Calculated properties

tetragonal SnSi₄Ge₅ (I4̄m2) ((001) in-plane biaxial strain of -1.5%) was studied in DFT (PBE), where its hole mass (harmonic mean over directions) equals 0.102 m_e, its energy relative to the unstrained cell equals 4.484 meV/atom and its mean in-plane stress, positive in tension equals -2.019 GPa.

Within DFT (PBE), tetragonal ZnLiPO₄ (I4̄) (-1% uniaxial strain parallel to [001]) is found to have a hole mass (harmonic mean over directions) of 2.829 m_e.

Within PBE+D3(BJ), alpha-AlCaF₅ is found to have a hole mass (harmonic mean over directions) of 5.046 m_e.

trigonal AlGa₅P₄As₂ (P3m1) (-1.6% uniaxial strain parallel to [112̄0]) was studied in DFT (PBE), where its hole mass (harmonic mean over directions) equals 0.173 m_e, its energy relative to the unstrained cell equals 2.070 meV/atom and its uniaxial stress, positive in tension equals -1.819 GPa.

orthorhombic K₂GeAs₂ (Ibam) ((001) in-plane biaxial strain of +2%) was studied in DFT (PBEsol), where its hole mass (harmonic mean over directions) equals 0.963 m_e, its energy relative to the unstrained cell equals 2.939 meV/atom and its mean in-plane stress, positive in tension equals 0.900 GPa.

Within DFT (PBEsol), trigonal Ga₂In₂SSe₃ (P3m1) ((0001) in-plane biaxial strain of +1%) is found to have a hole mass (harmonic mean over directions) of 0.316 m_e.

Within DFT (r2SCAN), hexagonal SnSiO₄ (P6̄m2) (remark: doubtful) is found to have a hole mass (harmonic mean over directions) of 5.133 m_e.

cubic Hf₂BiLiO₆ (Fm3̄m) was studied in DFT (PBEsol) (remark: doubtful), where its hole mass (harmonic mean over directions) equals 1.716 m_e.

Within optB88-vdW, orthorhombic Ti₂HfPb₃O₉ (Cmmm) (2 GPa) (remark: doubtful) is found to have a hole mass (harmonic mean over directions) of 0.474 m_e.

Within PBEsol+D3(BJ), orthorhombic Be₃HgS₂Se₂ (Pmm2) ((010) in-plane biaxial strain of +2%) is found to have a hole mass (harmonic mean over directions) of 0.632 m_e.

Within SCAN, α-NaOH (Cmcm) (+3% biaxial strain in the (001) plane) is found to have a hole mass (harmonic mean over directions) of 1.488 m_e.

Within rev-vdW-DF2, cubic SrF₂ (remark: doubtful) is found to have a hole mass (harmonic mean over directions) of 2.211 m_e.

Within DFT-LDA, rhombohedral CuAsF₄ (R3̄m) is found to have a hole mass (harmonic mean over directions) of 3.953 m_e.

Si2GeO6 (C222) (-2% biaxial strain in the (100) plane) was studied in PBE+D3(BJ) (remark: doubtful), where its hole mass (harmonic mean over directions) equals 2.774 m_e.

Cu2CdTiSe4 (I-42m) was studied in DFT (PBEsol), where its hole mass (harmonic mean over directions) equals 1.574 m_e.

Within RPBE+D3, tetragonal BiLiCa (P4/nmm) is found to have a hole mass (harmonic mean over directions) of 0.162 m_e.

Within DFT-LDA, orthorhombic K₄Cl₃Br (Pmmm) ((010) in-plane biaxial strain of -1.2%) is found to have a hole mass (harmonic mean over directions) of 0.882 m_e, an energy relative to the unstrained cell of 1.284 meV/atom and a mean in-plane stress, positive in tension of -0.648 GPa.

Within TASK, orthorhombic ZnGeO₂ (Cmc2₁) is found to have a hole mass (harmonic mean over directions) of 0.747 m_e.

Within DFT (PBEsol), tetragonal Ti₂PbBaO₆ (I4mm) ((001) in-plane biaxial strain of -0.8%) is found to have a hole mass (harmonic mean over directions) of 0.828 m_e, an energy relative to the unstrained cell of 1.268 meV/atom and a mean in-plane stress, positive in tension of -1.878 GPa.

Within DFT (PBEsol), 2H delafossite CuYO₂ (3 GPa) (remark: doubtful) is found to have a hole mass (harmonic mean over directions) of 1.646 m_e.

Measurements on unstrained AgBr (Fm-3m) find a hole mass of 1.71 m_e (single crystal, polaron mass; one of two values from band anisotropy, cyclotron resonance). Within DFT (PBE), cubic AgBr (F4̄3m) ((001) in-plane biaxial strain of +1.5%) is found to have a hole mass (harmonic mean over directions) of 0.605 m_e, an energy relative to the unstrained cell of 0.518 meV/atom and a mean in-plane stress, positive in tension of 0.179 GPa.

sulvanite-type TaCu₃Se₄ was studied in DFT (PBE), where its hole mass (harmonic mean over directions) equals 0.657 m_e.

Within PBEsol+U, monoclinic GeTi₃O₈ (P2/m) is found to have a hole mass (harmonic mean over directions) of 1.773 m_e.

monoclinic SnMg₂GeN₄ (Pc) (+2% axial strain along [001] at fixed cross-section) was studied in DFT (PBEsol), where its hole mass (harmonic mean over directions) equals 0.484 m_e, its energy relative to the unstrained cell equals 3.515 meV/atom and its uniaxial stress, positive in tension equals 4.568 GPa.